dissociative electron ionisation of an isolated SbBr₂ molecule into SbBr⁺, atomic bromine and 2 outgoing electrons by B2GP-PLYP-D3(BJ)//ωB97X-D3(BJ) (remark: not checked against measurements) → thermochemical threshold energy at 0 K 10.83 eV
gas-phase dissociative ionization e⁻ + MoCp2H → MoCp2 + H⁺ + 2 e⁻ by PBE0-D3(BJ)//ωB97X-D3(BJ) (remark: not checked against measurements) → thermochemical threshold energy at 0 K 16.22 eV
the gas-phase dissociative ionization e⁻ + ZrCl3(NC4H8) → ZrCl2(NC4H8)⁺ + Cl + 2 e⁻, ligand: pyrrolidino by r2SCAN-D4//ωB97X-D3(BJ) (remark: not checked against measurements) → thermochemical threshold energy at 0 K 11.65 eV
gas-phase dissociative electron attachment e⁻ + B(tBu)Cl2 → B(tBu)Cl + Cl⁻ by ωB97M-V//ωB97X-D3(BJ) (remark: not checked against measurements) → thermochemical threshold energy at 0 K 1.72 eV
the gas-phase dissociative ionization e⁻ + CoMe(CO)4 → Co(CO)4⁺ + CH3 + 2 e⁻ by ωB97M-V//ωB97X-D3(BJ) (remark: not checked against measurements; far from the other functionals; the double hybrid and the other functionals disagree; a ground state's spin is unsure) → thermochemical threshold energy at 0 K 8.62 eV
gas-phase dissociative electron attachment e⁻ + Mo(NtBu)(NH2)2 → Mo(NH2)2⁻ + NtBu by B2GP-PLYP-D3(BJ)//ωB97X-D3(BJ) (remark: not checked against measurements; a ground state's spin is unsure; spin-contaminated) → thermochemical threshold energy at 0 K 4.57 eV
electron-impact ion-pair formation from gas-phase GeOBr₂ giving GeBr₂⁺ and O⁻ by PBE0-D3(BJ)//ωB97X-D3(BJ) (remark: not checked against measurements) → thermochemical threshold energy at 0 K 11.43 eV
the gas-phase dissociative ionization e⁻ + (CF3CO)2O → CF3C(O)OC(O)CF2⁺ (rearranged) + F + 2 e⁻, parent molecule: trifluoroacetic anhydride by ωB97M-V//ωB97X-D3(BJ) → thermochemical threshold energy at 0 K 12.92 eV
gas-phase dissociative electron attachment e⁻ + (SiMeCl2)2 → CH3SiCl2SiCl2 + CH3⁻, parent molecule: 1,1,2,2-tetrachloro-1,2-dimethyldisilane by PBE0-D3(BJ)//ωB97X-D3(BJ) (remark: not checked against measurements) → thermochemical threshold energy at 0 K 3.77 eV
gas-phase dissociative ionization e⁻ + SiH3(SMe) → SiH3⁺ + SMe + 2 e⁻ by ωB97M-V//ωB97X-D3(BJ) (remark: not checked against measurements) → thermochemical threshold energy at 0 K 11.58 eV
gas-phase dissociative electron attachment e⁻ + HfEtCl → HfCl⁻ + C2H5 by ωB97M-V//ωB97X-D3(BJ) (remark: not checked against measurements; the spin-orbit correction may lower a closed shell slightly too much) → thermochemical threshold energy at 0 K 2.58 eV
ionizing collision of an electron with a free SnH₃(NCO) molecule producing SnH₂(NCO) + H⁺ + 2e by B2GP-PLYP-D3(BJ)//ωB97X-D3(BJ) (remark: not checked against measurements) → thermochemical threshold energy at 0 K 16.66 eV
the gas-phase ion-pair formation e⁻ + WO2I2 → WOI2⁺ + O⁻ + e⁻ by B2GP-PLYP-D3(BJ)//ωB97X-D3(BJ) (remark: not checked against measurements) → thermochemical threshold energy at 0 K 13.89 eV
dissociative ionization of gaseous GeH₃(NiPr₂) to GeH₃⁺ + NiPr₂ + 2e⁻ by electron impact by B2GP-PLYP-D3(BJ)//ωB97X-D3(BJ) (remark: not checked against measurements) → thermochemical threshold energy at 0 K 10.90 eV
ionizing collision of an electron with a free SnCl₃(OSiH₃) molecule producing SnCl₂(OSiH₃) + Cl⁺ + 2e by PBE0-D3(BJ)//ωB97X-D3(BJ) (remark: not checked against measurements) → thermochemical threshold energy at 0 K 16.50 eV
the gas-phase ion-pair formation e⁻ + MoBr2(CO) → MoBr2⁻ + CO⁺ + e⁻ by PBE0-D3(BJ)//ωB97X-D3(BJ) (remark: not checked against measurements) → thermochemical threshold energy at 0 K 12.64 eV
gas-phase dissociative ionization e⁻ + InMe2(AsH3) → InMe2⁺ + AsH3 + 2 e⁻ by r2SCAN-D4//ωB97X-D3(BJ) (remark: not checked against measurements) → thermochemical threshold energy at 0 K 6.10 eV
the gas-phase dissociative ionization e⁻ + Ti(OtBu) → Ti⁺ + OtBu + 2 e⁻ by PBE0-D3(BJ)//ωB97X-D3(BJ) (remark: not checked against measurements; a ground state's spin is unsure) → thermochemical threshold energy at 0 K 10.47 eV
gas-phase dissociative ionization e⁻ + As(NMe2)3 → As(NMe2)2⁺ + NMe2 + 2 e⁻ by r2SCAN-D4//ωB97X-D3(BJ) (remark: not checked against measurements) → thermochemical threshold energy at 0 K 7.96 eV
gas-phase ion-pair formation e⁻ + HfCpF3 → HfF3⁺ + Cp⁻ + e⁻ by r2SCAN-D4//ωB97X-D3(BJ) (remark: not checked against measurements) → thermochemical threshold energy at 0 K 10.55 eV
gas-phase dissociative ionization e⁻ + SnEt2Cl → SnEtCl + C2H5⁺ + 2 e⁻ by PBE0-D3(BJ)//ωB97X-D3(BJ) (remark: not checked against measurements) → thermochemical threshold energy at 0 K 9.42 eV
ionizing collision of an electron with a free FeH₂(CO) molecule producing FeH(CO) + H⁺ + 2e by B2GP-PLYP-D3(BJ)//ωB97X-D3(BJ) (remark: not checked against measurements; a ground state's spin is unsure; spin-contaminated) → thermochemical threshold energy at 0 K 15.02 eV
dissociative electron attachment to gas-phase ZnH₂ yielding H⁻ and ZnH by B2GP-PLYP-D3(BJ)//ωB97X-D3(BJ) (remark: not checked against measurements) → thermochemical threshold energy at 0 K 2.75 eV
gas-phase dissociative electron attachment e⁻ + HfCp(NH2)2 → HfCp(NH2) + NH2⁻ by r2SCAN-D4//ωB97X-D3(BJ) (remark: not checked against measurements) → thermochemical threshold energy at 0 K 3.91 eV